Calculated properties

At the HSE06 level, Sn substituting for Cr (site 1 of 2) in MnCr2GeTe6 (R3) (1 in 6) shows a total magnetic moment per cell of 24.57 Bohr magnetons and a largest local magnetic moment (spin contribution) of 4.037 Bohr magnetons.
According to r2SCAN, Si on the P site (SiP) in Al4PAs3 (#115) (1 in every 4 substituted) (remark: doubtful) has a total magnetic moment per cell of 0.275 Bohr magnetons and a largest local magnetic moment (spin contribution) of 0.073 Bohr magnetons.